Computed values

Q: What does DFT-r2SCAN give for RuLa (Cmcm)?
A: The formation energy is -0.15 eV/atom.

Task: estimate the r2SCAN+rVV10 result for Ge₃Si (P3m1).
Answer: formation energy 0.03 eV/atom

Task: estimate the DFT-r2SCAN result for In₃AuRh (P3m1).
Answer: formation energy -0.39 eV/atom

Task: estimate the r2SCAN+rVV10 result for In₄AsP₃ (I4̄2m).
Answer: formation energy -0.35 eV/atom